Simulation summary

Formula, Symmetry, Method, Remark, Result
ZnY2GeN4, #121, PBEsol, -, hole mass (harmonic mean over directions) 1.492 m_e; shear modulus (Hill average) 29.21 GPa; Young's modulus (Hill average) 81.38 GPa; elastic constant C11 157.6 GPa; elastic constant C12 112.2 GPa
BiCl5, #194, HSE06+D3, doubtful, hole mass (harmonic mean over directions) 4.577 m_e